Computed values

Calculations on Ga$_{2}$AuAgCa (space group Imm2) with r2SCAN yield a σ$_{abs}$/V for a small spherical nanoparticle in water at λ = 400–700 nm of 20 μm²/μm³ and a σ$_{abs}$/V for a small spherical nanoparticle in water at λ = 700–1350 nm of 5.9 μm²/μm³.